## Tm3Cu4Si4 (space group Immm), (121) surface
r2SCAN results
remark: on (121), nearest to Si and Tm
r2SCAN activation energy for dissociation of adsorbed NH3: 1.04 eV
transition-state (TS) energy for NH3 splitting at the r2SCAN level: -0.17 eV

## Tm3Cu4Ga4 (space group Immm), (121) surface
r2SCAN results
remark: on (121), nearest to Ga and Tm
r2SCAN activation energy for dissociation of adsorbed NH3: 1.06 eV
transition-state (TS) energy for NH3 splitting at the r2SCAN level: -0.14 eV

## tetragonal SmCuAs2 (space group P4/nmm), (102) face
r2SCAN results
remark: on (102), nearest to As and Sm
r2SCAN activation energy for dissociation of adsorbed NH3: 0.99 eV
transition-state (TS) energy for NH3 splitting at the r2SCAN level: 0.00 eV
adsorption energy ΔE_ads of NH3 dissociated into neighboring fragments, calculated with r2SCAN: -1.07 eV

## FeB-type YbCu, (210) face
r2SCAN results
r2SCAN activation energy for dissociation of adsorbed NH3: 0.93 eV
NH3 dissociation barrier starting from the gas-phase molecule at the r2SCAN level: 0.07 eV
adsorption energy ΔE_ads of NH3 dissociated into neighboring fragments, calculated with r2SCAN: -1.43 eV
transition-state (TS) energy for NH3 splitting at the r2SCAN level: 0.07 eV
non-dissociative NH3 adsorption energy with the r2SCAN functional: -0.87 eV